Compound & Symmetry & System & Method & Remark & Result \\
\hline
Fe$_{2}$Si$_{3}$ & P-3m1 & neutral vacancy on the Si sublattice (V$_{Si}$) (6-fold site), supercell of 30 atoms & PBEsol & doubtful & net spin moment of the cell 3.05 μB \\
CsSc$_{2}$F$_{7}$ & Cmmm & neutral native F interstitial (F$_{i}$), supercell of 30 atoms & r2SCAN+D3(BJ) & - & net spin moment of the cell 1 μB; largest spin moment on one atom 0.489 μB \\
InCrGaF6 & C2 & neutral F interstitial, 27-atom cell & r2SCAN+rVV10 & - & net spin moment of the cell 11 μB; largest spin moment on one atom 3.284 μB \\
CdZn$_{5}$O$_{6}$ & Pm & Mn substituting for Zn (Mn$_{Zn}$) (site 4 of 5), 1/10 substitution & M08-HX & - & net spin moment of the cell 5 μB; largest spin moment on one atom 4.450 μB \\
Sr$_{4}$Hf$_{3}$ZrO$_{12}$ & P-1 & As substituting for O (As$_{O}$) (site 6 of 6), 1/24 substitution & vdW-DF2 & - & net spin moment of the cell 1.002 μB; largest spin moment on one atom 0.331 μB \\
FrRb$_{3}$Te$_{2}$ & P-4m2 & P substituting for Te (P$_{Te}$), 1/8 substitution & r2SCAN & - & net spin moment of the cell 1 μB \\
nevskite (BiSe) & P-3m1 & Si substituting for Bi (site 2 of 3), 5.56% Si & BEEF-vdW & doubtful: the moment doesn't fit the electron count, so bands are partly filled on this k-mesh & net spin moment of the cell 0.767 μB; largest spin moment on one atom 0.089 μB \\
ordered Zr$_{0.5}$Ti$_{0.5}$Se$_{2}$ & P2/m & Gd substituting for Ti (Gd$_{Ti}$), 1/4 substitution & HSE06+D3(BJ) & - & net spin moment of the cell 6.92 μB; largest spin moment on one atom 7.007 μB \\
MgMnCr$_{4}$Se$_{8}$ & I-4m2 & Co substituting for Cr (Co$_{Cr}$), 1/8 substitution & LDA & doubtful & net spin moment of the cell 25 μB; largest spin moment on one atom 4.533 μB \\
wurtzite-stannite Cu$_{2}$HgSiS$_{4}$ & - & Cr substituting for Si (Cr$_{Si}$), 1/4 substitution & SOGGA11 & - & net spin moment of the cell 2 μB; largest spin moment on one atom 2.008 μB \\
Cs2AuH5 & I4mm & Ba substituting for Cs, 1 in 8 & r2SCAN & doubtful: the moment doesn't fit the electron count, so bands are partly filled on this k-mesh & net spin moment of the cell 0.549 μB; largest spin moment on one atom 0.033 μB \\
Ni5Si & Pmmn & neutral Ni vacancy (site 2 of 3), 24-atom cell & r2SCAN & doubtful & net spin moment of the cell 5.724 μB \\
CsFeF$_{4}$ & P4/nmm & Ra substituting for Cs (Ra$_{Cs}$) (site 2 of 2), 1/4 substitution & revPBE0 & not the ground state & net spin moment of the cell 19 μB; largest spin moment on one atom 4.244 μB \\
m-LaVO$_{4}$ & - & In substituting for vanadium (In$_{V}$), 1/4 substitution & TASK & - & net spin moment of the cell 2 μB; largest spin moment on one atom 0.880 μB \\
HfCrAlC & P-6m2 & neutral native Al interstitial (Al$_{i}$), supercell of 32 atoms & rev-vdW-DF2 & doubtful & net spin moment of the cell 12.02 μB \\
ZnGa$_{2}$Se$_{4}$ & P-42m & As substituting for Se (As$_{Se}$), 1/16 substitution & r2SCAN & - & net spin moment of the cell 1 μB; largest spin moment on one atom 0.406 μB \\
Pb3O4 & Pbam & Mn substituting for Pb (site 2 of 2), 1 in 12 & PBEsol+SOC & doubtful: the moment doesn't fit the electron count, so bands are partly filled on this k-mesh & net spin moment of the cell 3.474 μB; largest spin moment on one atom 3.310 μB; largest orbital moment on one atom, in size 0.004 μB \\
BaSrS$_{2}$O$_{8}$ & P-3m1 & La substituting for Sr (La$_{Sr}$), 16.7% La doping & PBEsol & doubtful: the moment doesn't fit the electron count, so bands are partly filled on this k-mesh & net spin moment of the cell 0.778 μB; largest spin moment on one atom 0.181 μB \\
chalcopyrite CuInTe$_{2}$ & - & Mn substituting for In (Mn$_{In}$), 25% Mn doping & PBEsol & - & net spin moment of the cell 4 μB; largest spin moment on one atom 3.987 μB \\
NbAs2 & C2/m & Cr substituting for Nb, 16.7% Cr & AM05 & doubtful: the moment doesn't fit the electron count, so bands are partly filled on this k-mesh & net spin moment of the cell 0.547 μB; largest spin moment on one atom 0.859 μB \\
Na$_{2}$Li$_{2}$RuO$_{4}$ & C2/m & Mg substituting for Li (Mg$_{Li}$), 1/6 substitution & r2SCAN & not the ground state & net spin moment of the cell 5 μB; largest spin moment on one atom 1.086 μB \\
spinel CdIn$_{2}$O$_{4}$ & - & Mo substituting for In (Mo$_{In}$), 1/8 substitution & r2SCAN & doubtful: the moment doesn't fit the electron count, so bands are partly filled on this k-mesh & net spin moment of the cell 2.795 μB; largest spin moment on one atom 1.843 μB \\
MnNiSe$_{2}$O$_{8}$ & P-3m1 & neutral Mn-on-Se antisite defect (Mn$_{Se}$), supercell of 36 atoms & r2SCAN & not the ground state & net spin moment of the cell 22 μB; largest spin moment on one atom 4.422 μB \\
beta-Li$_{3}$TaO$_{4}$ & - & Co substituting for Li (Co$_{Li}$) (site 3 of 3), 1/12 substitution & WC & - & net spin moment of the cell 2 μB; largest spin moment on one atom 1.904 μB \\